* tetragonal intermetallic TiNbAl2 [I-4m2, #119], Hg(Al) center (site 1 of 2), 1-in-18 replacement: r²SCAN density of states within about 0.4 eV of the Fermi energy 0.603 states/eV per atom
* rhombohedral Sc2TeSe [R3m, #160], I(Te) center, 25% I doping: OFR2 density of states within about 0.4 eV of the Fermi energy 0.623 states/eV per atom
* hexagonal NbMoCN [P-6m2, #187], neutral C(N) center, supercell of 32 atoms: HSE density of states within about 0.4 eV of the Fermi energy 0.305 states/eV per atom
* orthorhombic SrCoO2Br [Cmcm, #63]: r2SCAN+rVV10 density of states within about 0.4 eV of the Fermi energy 0.096 states/eV per atom, degree of spin polarisation around EF -99.98 %, highest spin magnetic moment among all atomic sites 1.717 Bohr magnetons